DFT results

[r2SCAN+rVV10] Ru(0001)-(2×2) with 0.25 ML of O in hcp sites, O atom (bonded to W, and to Ru of the surface) of intact adsorbed WOCl4, coverage 0.99 × 10¹⁴ cm⁻² (remark: at best metastable, as a reacted form is lower): bond length O-W = 1.75 Å, bond length O-Ru (to the surface) = 2.20 Å, height above the adsorbate-free surface's top heavy atom = 1.0 Å
[r2SCAN+rVV10] adsorbate-free Co(0001), O atom (in Cl3OW; bonded to W, and to Co of the surface) of reacted WOCl4 (split into Cl3OW (on Co) and Cl (on Co)), coverage 1.19 × 10¹⁴ cm⁻² (remark: other products may be lower): bond length O-W = 1.75 Å, bond length O-Co (to the surface) = 2.05 Å, height above the adsorbate-free surface's top heavy atom = 2.1 Å